DFT results

Task: estimate the r²SCAN+rVV10 result for the rubidium yttrium selenide RbY5Se8 in C2/m, #12.
Answer: principal EFG component Vzz at the Rb site -3.36 ×10²¹ V/m², Rb quadrupolar asymmetry parameter ηQ 0.72, abs(CQ) for Rb 10.8 MHz and position of the highest-frequency peak in the rubidium NQR spectrum 5.87 MHz